Simulation summary

Compound, Symmetry, Method, Remark, Result, experimental value
tetragonal Ba2SrMg, "P4mm, #99", MACE-MPA-0 (machine-learned potential), -, stiffness matrix element C44 10.57 GPa; VRH Poisson's ratio 0.231; longitudinal sound speed in the polycrystalline material 2.773 km s⁻¹; transverse acoustic velocity vT in polycrystalline form 1.640 km s⁻¹; θD from elastic constants 147.1 K, -
hexagonal MgLaZn, "P-62m, #189", MACE-MPA-0 (machine-learned potential), -, stiffness matrix element C44 34.87 GPa; VRH Poisson's ratio 0.278; longitudinal sound speed in the polycrystalline material 3.855 km s⁻¹; transverse acoustic velocity vT in polycrystalline form 2.139 km s⁻¹; θD from elastic constants 241.0 K, -
tetragonal YCuP, "I41md, #109", MACE-MPA-0 (machine-learned potential), -, stiffness matrix element C44 63.87 GPa; VRH Poisson's ratio 0.251; longitudinal sound speed in the polycrystalline material 5.792 km s⁻¹; transverse acoustic velocity vT in polycrystalline form 3.338 km s⁻¹; θD from elastic constants 422.9 K, -
trigonal Li2TeF6, "P-31m, #162", PET-MAD-S 1.6 (machine-learned potential), -, stiffness matrix element C44 48.35 GPa; VRH Poisson's ratio 0.251; longitudinal sound speed in the polycrystalline material 5.040 km s⁻¹; transverse acoustic velocity vT in polycrystalline form 2.905 km s⁻¹; θD from elastic constants 426.7 K, -
trigonal In6N3PAs2, "P31m, #157", SevenNet-l3i5 (machine-learned potential), -, stiffness matrix element C44 17.57 GPa; VRH Poisson's ratio 0.361; Vickers hardness (empirical model) 3.355 GPa; longitudinal sound speed in the polycrystalline material 4.163 km s⁻¹; transverse acoustic velocity vT in polycrystalline form 1.944 km s⁻¹; θD from elastic constants 234.5 K, -
tetragonal Co5Ga4Ge, "P4/mmm, #123", r2SCAN meta-GGA, doubtful, stiffness matrix element C44 81.46 GPa; VRH Poisson's ratio 0.331; longitudinal sound speed in the polycrystalline material 5.475 km s⁻¹; transverse acoustic velocity vT in polycrystalline form 2.751 km s⁻¹; θD from elastic constants 404.9 K, -
tetragonal RuIrCu, "P4/nmm, #129", MACE-MPA-0 (machine-learned potential), -, stiffness matrix element C44 145.9 GPa; VRH Poisson's ratio 0.275; longitudinal sound speed in the polycrystalline material 5.182 km s⁻¹; transverse acoustic velocity vT in polycrystalline form 2.889 km s⁻¹; θD from elastic constants 402.0 K, -
trigonal AlB3P2As2, "P3m1, #156", MACE-MPA-0 (machine-learned potential), doubtful: it relaxed to a cell whose proportions differ from the given one's by over 8%, stiffness matrix element C44 37.80 GPa; VRH Poisson's ratio 0.321; Vickers hardness (empirical model) 6.302 GPa; longitudinal sound speed in the polycrystalline material 6.375 km s⁻¹; transverse acoustic velocity vT in polycrystalline form 3.274 km s⁻¹; θD from elastic constants 448.1 K, -
In2AlAs2Sb, I-4m2, DFT (PBEsol), -, stiffness matrix element C44 33.11 GPa; VRH Poisson's ratio 0.294; Vickers hardness (empirical model) 3.943 GPa; longitudinal sound speed in the polycrystalline material 4.156 km s⁻¹; transverse acoustic velocity vT in polycrystalline form 2.244 km s⁻¹; θD from elastic constants 245.0 K, -
Co2NiCu2, I4mm, EAM (force field), -, stiffness matrix element C44 99.95 GPa; VRH Poisson's ratio 0.308; longitudinal sound speed in the polycrystalline material 5.222 km s⁻¹; transverse acoustic velocity vT in polycrystalline form 2.749 km s⁻¹; θD from elastic constants 407.4 K, -
rhombohedral Sr2La2CoTe2O12, "R-3, #148", DFT (PBEsol), -, stiffness matrix element C44 52.21 GPa; highest Γ-point phonon frequency of the simulation cell 693.0 cm-1; VRH Poisson's ratio 0.309; longitudinal sound speed in the polycrystalline material 5.160 km s⁻¹; transverse acoustic velocity vT in polycrystalline form 2.713 km s⁻¹; θD from elastic constants 385.1 K, -
tetragonal KLiZnTe2, "I-4m2, #119", PET-OMat-S (machine-learned potential), -, stiffness matrix element C44 3.85 GPa; VRH Poisson's ratio 0.320; longitudinal sound speed in the polycrystalline material 2.726 km s⁻¹; transverse acoustic velocity vT in polycrystalline form 1.402 km s⁻¹; θD from elastic constants 151.4 K, -
Ge5Si4C, R3m, PET-OMat-S (machine-learned potential), -, stiffness matrix element C44 47.63 GPa; VRH Poisson's ratio 0.242; Vickers hardness (empirical model) 7.311 GPa; longitudinal sound speed in the polycrystalline material 5.914 km s⁻¹; transverse acoustic velocity vT in polycrystalline form 3.450 km s⁻¹; θD from elastic constants 420.4 K, -
tetragonal BaLaBi, "I4/mmm, #139", MACE-MPA-0 (machine-learned potential), -, stiffness matrix element C44 13.25 GPa; VRH Poisson's ratio 0.260; longitudinal sound speed in the polycrystalline material 2.629 km s⁻¹; transverse acoustic velocity vT in polycrystalline form 1.498 km s⁻¹; θD from elastic constants 145.1 K, -
RbAu3Se2, P-3m1, r2SCAN meta-GGA, -, stiffness matrix element C44 10.32 GPa; VRH Poisson's ratio 0.324; longitudinal sound speed in the polycrystalline material 1.700 km s⁻¹; transverse acoustic velocity vT in polycrystalline form 0.868 km s⁻¹; θD from elastic constants 93.57 K, -
rhombohedral PbZrO3, "R3c, #161", MACE-MPA-0 (machine-learned potential), -, stiffness matrix element C44 31.95 GPa; VRH Poisson's ratio 0.266; longitudinal sound speed in the polycrystalline material 4.231 km s⁻¹; transverse acoustic velocity vT in polycrystalline form 2.390 km s⁻¹; θD from elastic constants 320.4 K, -
trigonal Nb3VGa2C2, "P3m1, #156", MACE-MPA-0 (machine-learned potential), -, stiffness matrix element C44 107.1 GPa; VRH Poisson's ratio 0.283; longitudinal sound speed in the polycrystalline material 6.188 km s⁻¹; transverse acoustic velocity vT in polycrystalline form 3.401 km s⁻¹; θD from elastic constants 468.0 K, -
Ti6Bi2N, P-3m1, PET-OMAD-S (machine-learned potential), -, stiffness matrix element C44 35.13 GPa; VRH Poisson's ratio 0.366; longitudinal sound speed in the polycrystalline material 4.350 km s⁻¹; transverse acoustic velocity vT in polycrystalline form 1.998 km s⁻¹; θD from elastic constants 264.6 K, -
trigonal Ru2Co5Cu5, "P3m1, #156", PET-OMat-S (machine-learned potential), -, stiffness matrix element C44 61.34 GPa; VRH Poisson's ratio 0.308, -
Zn2Pt3Si, R-3m, PET-OMAD-S (machine-learned potential), -, stiffness matrix element C44 37.17 GPa; VRH Poisson's ratio 0.359; longitudinal sound speed in the polycrystalline material 4.358 km s⁻¹; transverse acoustic velocity vT in polycrystalline form 2.045 km s⁻¹; θD from elastic constants 276.8 K, -
tetragonal ordered Hf0.2Ti0.8C, "I4/mmm, #139", PET-MAD-S 1.6 (machine-learned potential), -, stiffness matrix element C44 162.4 GPa; VRH Poisson's ratio 0.199; longitudinal sound speed in the polycrystalline material 8.372 km s⁻¹; transverse acoustic velocity vT in polycrystalline form 5.130 km s⁻¹; θD from elastic constants 764.4 K, -
SrCaO2, I41/amd, MACE-MPA-0 (machine-learned potential), -, stiffness matrix element C44 64.02 GPa; VRH Poisson's ratio 0.221; longitudinal sound speed in the polycrystalline material 6.513 km s⁻¹; transverse acoustic velocity vT in polycrystalline form 3.900 km s⁻¹; θD from elastic constants 511.3 K, -
tetragonal Cu4Si, "I4/m, #87", PET-OMat-S (machine-learned potential), -, stiffness matrix element C44 64.58 GPa; VRH Poisson's ratio 0.366; longitudinal sound speed in the polycrystalline material 4.960 km s⁻¹; transverse acoustic velocity vT in polycrystalline form 2.278 km s⁻¹; θD from elastic constants 334.7 K, -
tetragonal AuAlTe2, "I-42d, #122", DFT-LDA, -, stiffness matrix element C44 24.90 GPa; VRH Poisson's ratio 0.367; longitudinal sound speed in the polycrystalline material 3.570 km s⁻¹; transverse acoustic velocity vT in polycrystalline form 1.638 km s⁻¹; θD from elastic constants 178.8 K, -
MgHgO2, R-3m, DFT (PBEsol), -, stiffness matrix element C44 5.23 GPa; VRH Poisson's ratio 0.370, -
tetragonal CaPd2SiP, "I4mm, #107", PET-OMAD-S (machine-learned potential), -, stiffness matrix element C44 57.29 GPa; VRH Poisson's ratio 0.317; longitudinal sound speed in the polycrystalline material 5.377 km s⁻¹; transverse acoustic velocity vT in polycrystalline form 2.781 km s⁻¹; θD from elastic constants 363.4 K, -
wurtzite AlAs, -, GFN1-xTB (tight binding), -, stiffness matrix element C44 22.10 GPa; VRH Poisson's ratio 0.320; longitudinal sound speed in the polycrystalline material 5.165 km s⁻¹; transverse acoustic velocity vT in polycrystalline form 2.656 km s⁻¹; θD from elastic constants 317.6 K, "AlAs (F-43m): Poisson's ratio = 0.27, longitudinal speed of sound = 5.7 km/s (approximate, derived from GaAs/AlAs superlattice line frequencies with elastic model, along growth axis, Raman folded acoustic phonons); AlAs (sphalerite, F-43m): Debye temperature = 417 K"
ilmenite-type LiNbO3, "R-3, #148", optB88-vdW, -, stiffness matrix element C44 23.29 GPa; VRH Poisson's ratio 0.290; longitudinal sound speed in the polycrystalline material 5.638 km s⁻¹; transverse acoustic velocity vT in polycrystalline form 3.066 km s⁻¹; θD from elastic constants 453.6 K, "LiNbO3 (R3c): longitudinal speed of sound = 7.4 km/s, Debye temperature = 572.2 K (298 K, from elastic constants, Hill average from single-crystal elastic constants, ultrasonic pulse); LiNbO3 (trigonal, R3c): Poisson's ratio = 0.261 (single crystal, 298 K, Hill average of single-crystal constants, adiabatic, ultrasonic pulse), transverse speed of sound = 3.777 km/s (single crystal, 293 K, Hill average of single-crystal constants, adiabatic, resonance)"
rhombohedral NaLiPbGeCl6, "R3, #146", PET-OMAD-S (machine-learned potential), -, stiffness matrix element C44 7.67 GPa; highest Γ-point phonon frequency of the simulation cell 258.0 cm-1; ΔH_mix relative to Li2PbGeCl6 (R3) and Na2PbGeCl6 (R3) 5.991 meV atom⁻¹; VRH Poisson's ratio 0.305; longitudinal sound speed in the polycrystalline material 2.556 km s⁻¹; transverse acoustic velocity vT in polycrystalline form 1.353 km s⁻¹, -
rhombohedral HfZr2S3Se3, "R3, #146", PET-OMAD-S+D3(BJ) (machine-learned potential), -, stiffness matrix element C44 21.74 GPa; VRH Poisson's ratio 0.216, -
tetragonal NiZrGeAs, "P4/nmm, #129", MACE-MPA-0 (machine-learned potential), -, stiffness matrix element C44 100.9 GPa; VRH Poisson's ratio 0.257; longitudinal sound speed in the polycrystalline material 5.686 km s⁻¹; transverse acoustic velocity vT in polycrystalline form 3.251 km s⁻¹; θD from elastic constants 424.3 K, -
trigonal Ti6Ta2Mo, "P-3, #147", EAM (force field), doubtful, stiffness matrix element C44 35.68 GPa; VRH Poisson's ratio 0.345; longitudinal sound speed in the polycrystalline material 4.889 km s⁻¹; transverse acoustic velocity vT in polycrystalline form 2.379 km s⁻¹; θD from elastic constants 305.8 K, -